Relaxed structures from a DFT study of these cases:
- an As dangling bond (backed by one As, one Ga and one In) with added OH near the interface of Al2O3 on As-terminated In0.5Ga0.5As(001)
- an As dangling bond (backed by one As, one Ga and one In) near the interface of Al2O3 on As-terminated In0.5Ga0.5As(001)

They can include metastable forms and reference structures, such as a clean host or a free molecule. Learned potentials proposed many of the starting structures, and made any amorphous part.

A periodic cell (Al58As56Ga24H4In24O82), relaxed in HSE06:
248
Lattice="11.849 0 0 0 11.7451 0 -0.5169 -0.4714 31.2563" pbc="T T T"
As 7.934 2.208 0.183
As 4.187 4.805 0.215
As 8.269 7.892 0.172
As 1.004 0.845 0.27
H 5.301 5.837 0.305
As 10.844 5.046 0.392
As 9.838 9.882 0.4
As 0.833 6.737 0.485
As 3.538 9.436 0.658
In 0.112 2.928 1.529
In 5.923 8.857 1.456
Ga 2.765 11.596 1.593
Ga 8.627 0.258 1.657
In 5.773 3.085 1.676
Ga 9.111 6.097 1.798
Ga 2.748 5.891 1.911
In 11.766 8.774 1.928
As 4.225 1.411 3.011
As 10.219 1.554 3.06
As 7.491 4.547 3.061
As 7.461 10.283 3.066
As 4.342 7.341 3.157
As 1.543 4.265 3.284
As 1.515 10.267 3.307
As 10.231 7.395 3.495
Ga 8.794 2.965 4.544
In 5.834 0.015 4.566
In 11.689 0.011 4.638
Ga 2.954 2.834 4.665
In 5.832 5.838 4.668
Ga 2.933 8.758 4.66
Ga 8.766 8.87 4.75
In -0.019 5.763 4.764
As 7.434 1.475 6.046
As 1.513 1.415 6.112
As 4.283 4.317 6.139
As 10.129 4.347 6.139
As 1.562 7.303 6.148
As 7.386 7.347 6.144
As 4.277 10.273 6.098
As 10.15 10.306 6.176
Ga 2.873 -0.054 7.588
Ga 8.763 0.018 7.588
In -0.089 2.88 7.591
In 5.856 2.864 7.623
Ga 2.888 5.799 7.585
Ga 8.767 5.859 7.589
In -0.087 8.763 7.596
In 5.809 8.801 7.637
As 4.238 1.4 9.082
As 10.151 1.427 9.061
As 1.491 4.366 9.055
As 7.412 4.384 9.076
As 4.224 7.269 9.055
As 10.139 7.305 9.068
As 1.505 10.228 9.071
As 7.42 10.28 9.072
In -0.116 -0.058 10.535
Ga 2.851 2.887 10.518
Ga 8.791 2.902 10.515
In -0.152 5.787 10.535
Ga 2.843 8.703 10.527
Ga 8.771 8.793 10.546
In 5.828 -0.052 10.594
In 5.776 5.811 10.568
As 1.448 1.461 11.98
As 7.428 1.482 12.015
As 4.195 4.316 12.049
As 10.144 4.291 12.038
As 1.429 7.25 11.992
As 7.373 7.303 11.994
As 4.254 10.127 11.978
As 10.155 10.239 12.036
Ga 2.849 -0.092 13.291
Ga 8.707 5.776 13.405
Ga 8.816 0.041 13.479
Ga 2.726 5.74 13.475
In -0.133 8.711 13.51
In -0.121 2.853 13.593
In 5.839 2.898 13.557
In 5.808 8.701 13.585
As 4.182 1.303 14.793
As 1.484 10.309 14.807
As 4.065 7.182 14.924
As 10.025 7.195 14.878
As 7.458 10.323 14.888
As 10.172 1.402 15.138
As 1.424 4.312 15.131
As 7.353 4.476 15.053
Ga 8.831 8.835 16.318
Ga 2.89 8.909 16.274
In 5.668 -0.153 16.364
Ga 2.808 2.581 16.407
Ga 8.73 2.981 16.473
In 11.557 5.824 16.499
In -0.044 -0.182 16.59
In 5.538 5.761 16.574
As 0.789 8.024 17.483
As 6.617 8.004 17.512
H 8.454 0.371 17.735
As 2.15 0.624 17.788
As 7.342 1.404 17.758
As 4.579 3.557 17.761
As 10.697 9.522 17.914
As 4.729 9.642 17.859
As 10.002 4.511 18.233
H 1.13 7.753 18.933
Al 2.988 3.903 19.455
O 1.382 4.606 19.756
O 6.849 5.865 19.823
O 9.545 11.441 19.757
Al -0.188 3.682 19.861
Al 6.886 7.801 19.918
O -0.044 1.891 19.975
Al 8.608 5.676 19.973
Al 1.539 0.995 20.105
Al 7.423 1.706 20.201
O 6.898 9.56 20.231
O 4.445 0.298 20.34
O 8.749 7.445 20.403
Al 10.362 0.977 20.516
O 9.102 2.273 20.523
O 3.787 5.114 20.584
Al 8.274 10.627 20.551
Al 5.56 10.762 20.604
O 2.713 2.451 20.683
O 6.041 2.739 20.721
Al 4.455 1.898 20.812
O 7.055 0.124 20.923
Al 5.444 5.696 20.877
Al 2.092 5.785 21.059
O 5.411 7.46 21.088
O 1.093 -0.19 21.298
O 2.59 7.468 21.422
O 11.097 3.831 21.564
O 8.706 4.905 21.591
O 0.352 6.34 21.599
Al 9.787 8.201 21.684
O 11.48 8.838 21.889
O 9.076 9.823 21.906
Al 9.306 3.269 22.005
Al 4.102 8.26 22.018
O 4.677 9.98 22.012
O 10.465 0.645 22.287
O 6.213 5.072 22.402
Al 1.033 7.796 22.41
Al 0.583 10.357 22.416
O 4.374 2.599 22.527
Al 6.143 3.272 22.474
O 1.928 4.687 22.5
O 7.755 2.489 22.637
Al 0.134 4.934 22.617
Al 2.654 3.125 22.751
Al 7.896 5.826 22.919
O 9.207 7.118 22.998
O 1.858 9.336 23.065
O 1.182 2.333 23.324
Al 9.682 10.765 23.271
Al 11.361 1.728 23.37
O 10.071 2.917 23.644
Al 4.74 10.919 23.579
O 4.058 7.668 23.721
O 5.851 0.692 23.764
O 11.351 10.685 23.888
O 8.417 -0.041 24.028
Al 7.435 1.429 24.025
O 3.493 0.458 24.109
O 1.205 7.199 24.094
O 6.093 3.103 24.323
O 11.393 5.094 24.301
O 7.037 6.938 24.277
Al 4.587 1.887 24.432
O 8.298 4.776 24.363
O 6.065 9.936 24.367
O 8.964 9.372 24.549
O 3.167 3.247 24.605
Al 8.744 7.647 24.647
Al 2.523 8.497 24.575
Al 5.333 7.124 24.795
Al 9.927 4.188 24.88
O 3.699 9.914 24.851
Al 7.632 10.4 24.974
O -0.11 1.335 25.064
Al 6.649 4.614 25.083
Al 1.453 2.34 25.208
O 5.061 5.416 25.255
Al 0.805 5.949 25.319
Al -0.228 -0.355 25.516
Al 2.952 -0.344 25.661
O 7.859 1.601 25.815
Al 3.56 4.551 25.798
O 2.47 5.862 25.942
O 9.526 6.907 25.97
Al 5.236 9.801 25.992
O 1.302 10.709 25.984
O 0.942 3.688 26.199
O 2.405 1.267 26.257
O 4.881 1.948 26.252
O 5.268 8.038 26.314
O 2.171 8.396 26.331
O 9.822 3.352 26.424
O 10.271 -0.067 26.623
O 6.988 10.253 26.597
Al 9.482 1.542 26.656
Al 6.508 2.311 26.715
O 6.792 4.072 26.731
O 0.284 6.607 26.885
O 4.335 11.079 26.868
Al 10.604 7.458 27.205
O 11.121 9.153 27.281
O 3.445 3.81 27.444
Al 1.084 9.518 27.367
Al 3.433 1.998 27.513
Al 2.097 6.943 27.464
Al 1.046 3.623 27.952
Al 5.155 7.567 28.044
Al 9.627 3.673 28.238
Al 6.713 4.802 28.336
O 3.773 6.487 28.254
O 8.263 8.467 28.337
Al 7.555 10.022 28.262
Al 10.527 10.566 28.297
O 9.284 1.926 28.397
O 6.804 1.994 28.386
O 6.536 6.532 28.432
O 0.405 11.022 28.449
O 1.769 2.079 28.569
O 11.285 4.051 28.64
Al 4.666 11.208 28.628
O 8.421 4.877 28.747
O 1.626 5.205 28.738
O 1.73 8.394 28.678
O 8.881 11.133 28.707
O 10.295 6.715 28.805
O 4.652 9.105 28.762
O 4.359 1.32 28.9
Al 3.543 4.854 28.961
Al 8.394 6.858 29.023
O 6.42 11.169 29.043
Al 7.909 0.814 29.183
O 5.362 4.066 29.186
O 2.919 10.995 29.168
Al 1.494 0.414 29.322
Al -0.189 5.642 29.403
Al 3.026 9.236 29.569
Al 5.593 2.334 29.653
O 10.375 9.543 30.034
H 11.157 9 30.188

A periodic cell (Al58As56Ga24H4In24O82, charge -1, net moment 1 μB), relaxed in HSE06:
248
Lattice="11.849 0 0 0 11.7451 0 -0.5169 -0.4714 31.2563" pbc="T T T"
As 1.119 0.907 0.242
As 7.916 2.112 0.249
As 4.134 4.729 0.197
As 8.116 7.753 0.251
As 10.645 4.857 0.382
H 5.236 5.762 0.391
As 9.591 9.765 0.397
As 0.639 6.54 0.467
As 3.468 9.347 0.637
In 5.81 8.712 1.501
In 11.799 2.811 1.571
Ga 2.716 11.486 1.611
Ga 8.556 0.002 1.679
In 5.71 2.961 1.665
Ga 8.991 5.951 1.839
In 11.587 8.689 1.775
Ga 2.603 5.757 1.864
As 4.139 1.325 3.034
As 10.089 1.4 3.08
As 7.374 4.428 3.104
As 4.189 7.211 3.154
As 1.367 10.133 3.235
As 7.279 10.173 3.156
As 1.423 4.156 3.293
As 10.144 7.316 3.473
Ga 8.694 2.849 4.552
Ga 2.794 8.661 4.627
In 11.599 11.629 4.626
In 5.7 11.667 4.617
Ga 2.851 2.744 4.666
In 5.711 5.742 4.672
In 11.72 5.688 4.749
Ga 8.659 8.767 4.735
As 1.414 1.307 6.109
As 7.338 1.376 6.072
As 10.033 4.257 6.136
As 7.286 7.248 6.145
As 4.132 10.168 6.108
As 4.177 4.225 6.157
As 1.456 7.211 6.154
As 10.05 10.2 6.179
Ga 8.682 -0.074 7.59
In 5.771 2.785 7.629
In 11.675 2.796 7.574
Ga 2.795 5.721 7.588
Ga 8.675 5.77 7.583
In 5.713 8.72 7.62
In 11.668 8.679 7.596
Ga 2.768 11.602 7.599
As 4.151 1.317 9.086
As 10.072 1.349 9.06
As 1.405 4.281 9.056
As 7.329 4.306 9.086
As 4.139 7.194 9.06
As 10.049 7.221 9.071
As 1.409 10.143 9.087
As 7.33 10.195 9.071
In 11.658 -0.12 10.539
Ga 2.779 2.817 10.517
Ga 8.723 2.833 10.51
In 11.625 5.718 10.53
Ga 2.768 8.633 10.531
Ga 8.691 8.721 10.542
In 5.756 -0.12 10.59
In 5.703 5.749 10.566
As 1.383 1.396 11.986
As 7.363 1.417 12.013
As 10.08 4.222 12.039
As 4.129 4.251 12.05
As 1.361 7.179 11.996
As 7.301 7.239 12.001
As 4.185 10.065 11.982
As 10.08 10.176 12.034
Ga 2.796 -0.143 13.296
Ga 8.654 5.719 13.398
Ga 8.76 -0.01 13.476
Ga 2.672 5.681 13.477
In -0.19 8.663 13.499
In -0.17 2.803 13.595
In 5.792 2.849 13.553
In 5.749 8.654 13.587
As 4.14 1.258 14.794
As 1.425 10.259 14.806
As 4.011 7.13 14.926
As 9.971 7.148 14.866
As 7.403 10.283 14.888
As 10.126 1.353 15.141
As 1.379 4.259 15.138
As 7.313 4.427 15.054
Ga 8.779 8.789 16.304
Ga 2.85 8.874 16.267
In 5.629 -0.185 16.375
Ga 2.777 2.534 16.417
Ga 8.699 2.942 16.477
In 11.519 5.795 16.483
In -0.083 -0.219 16.6
In 5.51 5.731 16.57
As 0.74 7.994 17.479
As 6.577 7.98 17.509
H 8.434 0.336 17.741
As 4.566 3.528 17.748
As 2.123 0.574 17.785
As 7.323 1.371 17.778
As 10.642 9.483 17.9
As 4.678 9.607 17.852
As 9.995 4.509 18.246
H 1.064 7.706 18.93
Al 3.017 3.946 19.454
O 9.606 -0.243 19.752
O 1.416 4.659 19.756
O 6.882 5.905 19.828
Al -0.157 3.742 19.872
Al 6.918 7.848 19.911
O -0.001 1.955 19.972
Al 8.636 5.714 19.985
Al 1.569 1.042 20.095
Al 7.474 1.742 20.218
O 6.948 9.62 20.19
O 4.534 0.35 20.313
O 8.779 7.488 20.402
Al 10.41 1.039 20.523
O 9.144 2.329 20.531
Al 8.34 10.671 20.536
O 2.758 2.481 20.631
O 3.829 5.164 20.564
Al 5.638 10.824 20.636
O 6.098 2.784 20.72
Al 4.501 1.953 20.786
Al 5.481 5.751 20.884
O 7.132 0.164 20.96
Al 2.135 5.838 21.053
O 5.453 7.518 21.085
O 1.125 -0.131 21.297
O 2.636 7.52 21.404
O 11.144 3.887 21.579
O 8.746 4.954 21.605
O 0.4 6.384 21.606
Al 9.835 8.246 21.677
O -0.32 8.885 21.866
O 9.128 9.87 21.896
Al 9.354 3.319 22.024
Al 4.14 8.323 22.012
O 4.739 10.039 22.013
O 10.51 0.718 22.29
O 6.252 5.123 22.402
Al 1.081 7.853 22.393
Al 0.622 10.409 22.411
O 4.412 2.662 22.502
Al 6.188 3.322 22.472
O 1.994 4.756 22.502
Al 0.193 4.98 22.638
O 7.806 2.547 22.651
Al 2.716 3.201 22.788
Al 7.938 5.879 22.933
O 9.263 7.167 22.994
O 1.921 9.394 23.028
O 1.231 2.427 23.316
Al 9.719 10.81 23.277
Al 11.42 1.79 23.372
Al 4.803 10.98 23.583
O 5.903 0.756 23.749
O 10.127 2.978 23.666
O 4.101 7.721 23.708
O 11.389 10.72 23.87
O 8.464 0.019 24.032
Al 7.487 1.488 24.04
O 3.55 0.519 24.105
O 1.232 7.288 24.088
O 6.13 3.158 24.316
O -0.403 5.157 24.323
O 7.087 7.014 24.253
Al 4.647 1.938 24.441
O 8.339 4.834 24.387
O 6.129 10.007 24.367
O 9.012 9.433 24.53
O 3.232 3.296 24.613
Al 8.795 7.71 24.637
Al 2.571 8.577 24.56
Al 5.381 7.179 24.781
O 3.769 9.971 24.83
Al 9.977 4.241 24.913
O -0.002 1.351 25.027
Al 7.692 10.46 24.991
Al 6.688 4.648 25.101
Al 1.51 2.37 25.221
O 5.109 5.473 25.245
Al 0.826 6.069 25.326
Al -0.168 -0.323 25.51
Al 3.014 -0.296 25.652
O 7.9 1.657 25.834
Al 3.604 4.616 25.799
O 2.488 5.903 25.928
O 1.382 10.717 25.884
O 9.587 6.992 25.962
Al 5.297 9.846 25.991
O 0.994 3.695 26.224
O 2.472 1.303 26.27
O 4.947 1.976 26.253
O 5.314 8.085 26.301
O 2.245 8.431 26.307
O 9.868 3.41 26.459
O 10.334 0.03 26.586
O 7.043 10.262 26.602
Al 9.517 1.6 26.705
O 6.817 4.111 26.747
Al 6.558 2.349 26.755
O 0.317 6.683 26.918
O 4.384 11.108 26.871
Al 10.626 7.574 27.224
O 11.19 9.255 27.205
Al 1.152 9.577 27.328
O 3.532 3.867 27.433
Al 3.502 2.055 27.514
Al 2.168 6.996 27.462
Al 1.104 3.675 27.965
Al 5.214 7.62 28.037
O 3.845 6.526 28.237
Al 9.692 3.736 28.301
Al 6.761 4.855 28.349
Al 7.64 10.068 28.269
Al 10.646 10.648 28.321
O 0.556 11.158 28.295
O 6.868 2.049 28.423
O 9.346 1.996 28.446
O 6.594 6.586 28.399
O 8.349 8.513 28.384
O 1.862 2.158 28.584
O 1.804 8.449 28.64
Al 4.733 11.241 28.635
O 8.933 11.225 28.597
O 11.358 4.137 28.661
O 1.703 5.289 28.696
O 8.465 4.938 28.75
O 10.328 6.775 28.798
O 4.706 9.145 28.769
O 4.43 1.364 28.887
Al 3.619 4.896 28.959
O 6.481 11.199 29.041
Al 8.435 6.899 29.064
Al 7.962 0.843 29.205
O 5.42 4.119 29.218
O 3.011 11.042 29.222
Al 1.594 0.473 29.293
Al -0.081 5.773 29.298
Al 3.075 9.273 29.575
Al 5.644 2.373 29.69
O 10.711 9.853 29.93
H 11.302 10.345 30.526

A periodic cell (Al58As56Ga24H4In24O82, charge -2), relaxed in HSE06:
248
Lattice="11.849 0 0 0 11.7451 0 -0.5169 -0.4714 31.2563" pbc="T T T"
As 0.898 0.722 0.17
As 4.106 4.746 0.233
As 7.915 2.048 0.304
As 8.091 7.729 0.291
As 9.56 9.741 0.314
As 10.605 4.84 0.423
H 5.214 5.766 0.45
As 0.575 6.553 0.504
As 3.443 9.316 0.625
In 11.768 2.739 1.526
In 5.791 8.686 1.511
Ga 2.596 11.436 1.571
In 5.688 2.919 1.663
Ga 8.608 11.56 1.735
In 11.454 8.72 1.803
Ga 2.548 5.76 1.873
Ga 8.941 5.939 1.87
As 4.061 1.293 2.997
As 10.049 1.365 3.085
As 7.33 4.397 3.12
As 4.144 7.203 3.168
As 1.311 10.095 3.248
As 7.201 10.14 3.218
As 1.373 4.115 3.27
As 10.099 7.283 3.515
Ga 2.808 2.722 4.645
Ga 8.652 2.811 4.55
Ga 2.748 8.641 4.637
In 11.563 11.613 4.631
In 5.616 11.651 4.61
In 11.68 5.641 4.744
In 5.666 5.721 4.671
Ga 8.599 8.735 4.752
As 1.38 1.29 6.113
As 7.28 1.347 6.068
As 9.989 4.223 6.142
As 4.077 10.152 6.125
As 4.132 4.2 6.152
As 1.412 7.177 6.154
As 7.237 7.215 6.165
As 10.008 10.178 6.181
Ga 8.64 -0.095 7.581
In 5.733 2.771 7.622
In 11.64 2.774 7.571
Ga 2.76 5.699 7.584
Ga 8.637 5.743 7.585
In 5.671 8.704 7.62
In 11.628 8.658 7.587
Ga 2.723 11.587 7.608
As 4.116 1.306 9.087
As 10.035 1.328 9.056
As 1.372 4.26 9.055
As 7.291 4.285 9.091
As 4.101 7.175 9.061
As 10.013 7.203 9.07
As 1.367 10.122 9.089
As 7.294 10.177 9.071
In 11.624 -0.133 10.537
Ga 2.751 2.805 10.518
Ga 8.695 2.816 10.504
In 11.597 5.704 10.519
Ga 2.735 8.619 10.526
Ga 8.659 8.706 10.537
In 5.727 -0.128 10.582
In 5.673 5.739 10.565
As 1.354 1.384 11.985
As 7.338 1.405 12.008
As 10.056 4.208 12.029
As 1.333 7.161 11.988
As 7.274 7.228 12.002
As 4.156 10.057 11.971
As 10.048 10.163 12.033
As 4.105 4.239 12.052
Ga 2.776 -0.15 13.291
Ga 8.638 5.706 13.389
Ga 8.734 -0.016 13.472
Ga 2.65 5.673 13.473
In -0.215 8.648 13.484
In -0.192 2.801 13.592
In 5.781 2.845 13.551
In 5.726 8.661 13.578
As 4.132 1.251 14.784
As 1.398 10.245 14.784
As 3.987 7.139 14.907
As 9.952 7.137 14.858
As 7.379 10.285 14.889
As 10.099 1.355 15.136
As 1.359 4.257 15.132
As 7.307 4.425 15.05
Ga 8.752 8.777 16.289
Ga 2.837 8.886 16.254
In 5.613 -0.179 16.389
Ga 2.776 2.538 16.404
Ga 8.687 2.945 16.491
In 5.497 5.751 16.538
In 11.507 5.799 16.483
In -0.109 -0.225 16.572
As 0.723 8.001 17.473
As 6.567 7.98 17.511
As 2.106 0.552 17.724
As 4.576 3.567 17.698
H 8.422 0.349 17.762
As 7.311 1.385 17.808
As 4.66 9.601 17.845
As 10.616 9.484 17.874
As 10.016 4.526 18.277
H 1.034 7.711 18.926
Al 3.071 3.967 19.443
O 9.679 -0.18 19.729
O 1.471 4.688 19.781
O 6.925 5.928 19.846
Al -0.109 3.794 19.903
Al 6.963 7.875 19.914
Al 1.6 1.072 20.022
O 0.042 2.013 19.957
Al 8.675 5.738 20.023
O 7.013 9.66 20.155
O 4.626 0.36 20.342
Al 7.507 1.78 20.254
O 8.822 7.512 20.42
Al 10.463 1.1 20.525
O 2.818 2.446 20.458
Al 8.424 10.701 20.492
O 9.178 2.378 20.555
O 3.883 5.168 20.579
Al 5.74 10.859 20.687
Al 4.504 1.957 20.832
O 6.108 2.791 20.76
Al 5.523 5.788 20.904
O 7.23 0.186 20.989
Al 2.196 5.825 21.091
O 5.5 7.559 21.086
O 1.158 -0.095 21.234
O 2.707 7.51 21.415
O 11.191 3.923 21.616
O 0.464 6.391 21.646
O 8.802 5.004 21.654
Al 9.9 8.268 21.682
O -0.237 8.892 21.792
O 9.204 9.9 21.852
Al 4.191 8.363 22.029
O 4.847 10.064 22.048
Al 9.411 3.36 22.056
O 10.552 0.771 22.288
Al 0.692 10.426 22.341
O 6.291 5.169 22.423
Al 1.154 7.887 22.368
O 4.374 2.723 22.509
Al 6.197 3.368 22.493
O 2.023 4.756 22.554
O 7.849 2.633 22.673
Al 0.228 5.01 22.697
O 2.034 9.443 22.949
Al 2.74 3.259 23.025
Al 7.986 5.931 22.985
O 9.328 7.217 23.03
Al 9.765 10.856 23.229
Al 11.443 1.753 23.46
O 1.252 2.436 23.474
Al 4.906 11.039 23.599
O 5.959 0.845 23.699
O 10.19 3.008 23.717
O 4.163 7.755 23.722
O 11.443 10.683 23.77
O 8.551 0.103 24.011
Al 7.542 1.541 24.028
O 3.637 0.572 24.128
O 1.262 7.419 24.089
O 6.142 3.218 24.324
O 7.137 7.081 24.264
O -0.379 5.244 24.385
O 6.255 10.133 24.412
Al 4.705 1.992 24.49
O 8.373 4.889 24.454
Al 2.65 8.681 24.541
O 9.073 9.521 24.483
O 3.33 3.344 24.714
Al 8.855 7.805 24.669
Al 5.436 7.225 24.814
O 3.901 10.012 24.814
Al 10.018 4.277 24.957
Al 7.821 10.573 25.047
O -0.018 1.167 25.073
Al 6.705 4.673 25.155
O 5.133 5.534 25.313
Al 1.417 2.225 25.369
Al 0.78 6.293 25.352
Al -0.178 11.122 25.512
Al 3.142 -0.261 25.658
O 7.915 1.676 25.828
O 1.554 10.732 25.764
Al 3.611 4.675 25.869
O 2.387 5.867 25.966
Al 5.429 9.888 26.012
O 9.614 7.221 26.067
O 2.537 1.282 26.342
O 4.993 1.964 26.293
O 0.914 3.541 26.337
O 5.412 8.132 26.334
O 2.394 8.423 26.282
O 10.23 0.011 26.514
O 9.863 3.44 26.49
O 11.39 9.525 26.56
Al 9.541 1.634 26.671
O 7.176 10.32 26.65
Al 6.593 2.324 26.802
O 6.812 4.083 26.777
O 4.477 11.106 26.895
O 0.325 6.874 26.973
Al 1.275 9.613 27.195
Al 10.65 7.817 27.367
O 3.538 3.884 27.479
Al 2.174 7.028 27.485
Al 3.536 2.07 27.578
Al 1.094 3.64 28.049
Al 10.661 10.727 28.005
Al 5.253 7.628 28.067
O 3.837 6.543 28.246
O 0.548 11.186 28.206
Al 9.686 3.71 28.349
O 9.387 1.95 28.428
Al 6.723 4.762 28.403
O 6.537 6.478 28.429
Al 7.678 10.057 28.355
O 6.924 2.044 28.467
O 8.102 8.425 28.464
O 1.816 8.524 28.585
O 1.902 2.146 28.666
O 11.348 4.078 28.744
O 1.668 5.289 28.725
O 10.714 9.093 28.732
Al 4.768 11.229 28.666
O 9.036 11.163 28.731
O 8.412 4.839 28.82
O 10.237 6.639 28.769
O 4.722 9.155 28.807
O 4.476 1.34 28.917
Al 3.595 4.913 29.004
Al 8.366 6.804 29.073
O 6.527 11.211 29.071
Al 8.029 0.824 29.25
O 3.01 11.054 29.21
Al 1.565 0.447 29.297
O 5.388 4.052 29.279
Al -0.147 5.738 29.339
H 10.249 8.937 29.57
Al 3.074 9.291 29.574
Al 5.691 2.322 29.745
